DFT results

At the DFT (r2SCAN) level, ZnRh2Se4 [Fd-3m] (at 600 K) shows a cubic anharmonic force as a percentage of the harmonic force at classical thermal displacements of 22, a percent of heat-carrying phonon scattering due to four-phonon processes of 9 and a 100 × κ_C/(κ_P + κ_C) of 4.
According to r²SCAN+rVV10, tetragonal AgGaGeSe₄ [I4̄] (at 600 K) has a cubic anharmonic force as a percentage of the harmonic force at classical thermal displacements of 27, a percent of heat-carrying phonon scattering due to four-phonon processes of 27 and a 100 × κ_C/(κ_P + κ_C) of 12.
According to r²SCAN+rVV10, GaAlSe3 [Cc] (at 300 K) has a cubic anharmonic force as a percentage of the harmonic force at classical thermal displacements of 17, a percent of heat-carrying phonon scattering due to four-phonon processes of 8 and a 100 × κ_C/(κ_P + κ_C) of 1.
According to r²SCAN+rVV10, KSnSb [P63mc] (at 600 K) has a cubic anharmonic force as a percentage of the harmonic force at classical thermal displacements of 29, a percent of heat-carrying phonon scattering due to four-phonon processes of 27 and a 100 × κ_C/(κ_P + κ_C) of 9.
According to DFT (r2SCAN), tetragonal hafnium nickel bismuth antimonide Hf₃Ni₄Bi₂Sb₂ [I4̄2m] (at 600 K) has a cubic anharmonic force as a percentage of the harmonic force at classical thermal displacements of 19, a percent of heat-carrying phonon scattering due to four-phonon processes of 5 and a 100 × κ_C/(κ_P + κ_C) of 4.
At the DFT (r2SCAN) level, tetragonal silver beryllium tin sulfide Ag₂BeSnS₄ [I4̄2m] (at 300 K) shows a cubic anharmonic force as a percentage of the harmonic force at classical thermal displacements of 20, a percent of heat-carrying phonon scattering due to four-phonon processes of 27 and a 100 × κ_C/(κ_P + κ_C) of 15.
According to DFT (r2SCAN), monoclinic silver cobalt chromium sulfide Ag₂CoCr₂S₆ [C2/m] (at 600 K) has a cubic anharmonic force as a percentage of the harmonic force at classical thermal displacements of 25, a percent of heat-carrying phonon scattering due to four-phonon processes of 28 and a 100 × κ_C/(κ_P + κ_C) of 8.
At the DFT (r2SCAN) level, monoclinic AuGeSiP₃ [Cm] (at 600 K) shows a cubic anharmonic force as a percentage of the harmonic force at classical thermal displacements of 25, a percent of heat-carrying phonon scattering due to four-phonon processes of 19 and a 100 × κ_C/(κ_P + κ_C) of 4.